Al2CS (R3m) / MACE-MPA-0 (machine-learned potential) / formation energy: -0.05 eV/atom
PtAgCuZn (Pmm2) / PET-MAD-S 1.6 (machine-learned potential) / formation energy: -0.13 eV/atom
SrSnP (P4/nmm) / r2SCAN / formation energy: -0.87 eV/atom
Li2BaMgAs2O8 (P-3) / PBE (remark: doubtful: it includes the strain energy of another functional's geometry) / formation energy: -2.01 eV/atom
CsSi (Cmcm) / AM05 (remark: doubtful: it includes the strain energy of another functional's geometry) / formation energy: 0.10 eV/atom
MgZnGeO4 (Imma) / SevenNet-0 (machine-learned potential) / formation energy: -1.96 eV/atom
Li2CuAlAs2 (R3m) / PBE (remark: doubtful: it includes the strain energy of another functional's geometry) / formation energy: -0.43 eV/atom
Cd3MgZn2Te6 (P31m) / r²SCAN+rVV10 (remark: doubtful: it includes the strain energy of another functional's geometry) / formation energy: -0.58 eV/atom
In2SeS (P3m1) / PBE+D3(BJ) / formation energy: -0.53 eV/atom
BiSb3Se3Te3 (Pm) / LAK (remark: doubtful: it includes the strain energy of another functional's geometry) / formation energy: -0.11 eV/atom
As2FeAlO6 (R3m) / PBE / formation energy: -1.52 eV/atom
WMoSe3Te (Pmn21) / rev-vdW-DF2 (remark: doubtful: it includes the strain energy of another functional's geometry) / formation energy: -0.48 eV/atom
ZrTiSe4 (P2/m) / LDA (remark: doubtful: it includes the strain energy of another functional's geometry) / formation energy: -1.23 eV/atom
AlInB3N5 (Cm) / PET-OMAD-S (machine-learned potential) / formation energy: -0.73 eV/atom
In3Al3As5P (Cm) / PBEsol / formation energy: -0.31 eV/atom
YInAl2O6 (R32) / PBEsol (remark: doubtful: it includes the strain energy of another functional's geometry) / formation energy: -2.87 eV/atom
In2AlAs3 (I-4m2) / SevenNet-l3i5 (machine-learned potential) / formation energy: -0.31 eV/atom
ScAlO3 (C2/m) / PBEsol (remark: doubtful: it includes the strain energy of another functional's geometry) / formation energy: -3.28 eV/atom
TaNb2Si6 (C222) / r²SCAN+rVV10 (remark: doubtful: it includes the strain energy of another functional's geometry) / formation energy: -0.53 eV/atom
HfTi5N6 (C2/m) / optB88-vdW (remark: doubtful: it includes the strain energy of another functional's geometry) / formation energy: -2.03 eV/atom
LaScTa2O8 (I-4) / PBEsol / formation energy: -3.22 eV/atom
Hf3ZrN4 (Pm-3m) / PBE / formation energy: -1.74 eV/atom
PdNb2SeS5, sheet / PW91 (remark: doubtful: it includes the strain energy of another functional's geometry) / formation energy: -0.80 eV/atom
HfZr5Au2Ag (Fmm2) / PBEsol / formation energy: -0.34 eV/atom